According to PBEsol+DMFT, the point defect Mn_{Fe} (next to 12 Fe and 2 Si) in diiron silicide (P4/mmm, #123) (1 in 16) has a largest lasting moment of a d shell in the paramagnet of 2.593 μB and a largest instantaneous moment of a d shell of 2.996 μB.
At the rMS-RPBEl level, the point defect Ga_{Rh} (q = 0) in CaRhGa3 (I4mm, #107) (25-atom cell, from the pure elements) (remark: doubtful: it includes the strain energy of another functional's geometry) shows a defect formation energy of 0.7 eV.
At the MS-B86bl level, the point defect Sb_{Sn} (9-fold site) in LaRh6Sn4 (P-6m2, #187) (1 in 12) (remark: doubtful: it includes the strain energy of another functional's geometry) shows a substitution energy of -0.5 eV.
At the HSE level, V2NbTa2C5 (110) (I4/mmm, #139) (6.5 Å film) shows a density of states within about 0.2 eV of the Fermi level of 0.333 states/eV per atom.